Simulation summary

Task: estimate the DFT-PBEsol result for ZrSnO4 in I-4m2 (+1.6% biaxial strain in the (001) plane) (remark: without LO-TO splitting).
Answer: highest zone-center phonon 656 cm⁻¹

Q: What does GLLB-SC give for GaAl$_2$As$_3$ in I-4m2 (-2.4% biaxial strain in the (110) plane)?
A: The calculated band gap is 2.10 eV.

Task: estimate the hybrid DFT (HSE06) result for MnCr$_2$CuN in P4/mmm.
Answer: density of states within about 0.2 eV of the Fermi level 0.254 states/eV per atom, spin polarisation near the Fermi level -68.05 % and largest spin moment on one atom 3.996 μB

Q: What does DFT (r2SCAN) give for TiRh4 in I4/mmm (on the lattice of CrRh4)?
A: The lowest optical phonon at the zone centre (negative if imaginary) is 87.54 cm⁻¹.

Q: What does DFT-PBEsol give for Ti$_2$NiAl$_3$ in R-3m?
A: The bulk modulus is 137 GPa.

Q: What does DFT-PBEsol give for KTaAs$_2$ in I-42d?
A: The lowest optical phonon at the zone centre (negative if imaginary) is 15.11 cm⁻¹.

Task: estimate the hybrid DFT (HSE06) result for VCu3 in Fm-3m.
Answer: density of states within about 0.2 eV of the Fermi level 0.372 states/eV per atom and mean Fermi velocity 3.997 10⁵ m/s

Q: What does r2SCAN-L give for Ga$_2$GeTe in I-42d?
A: The electron effective mass is 0.03 electron masses.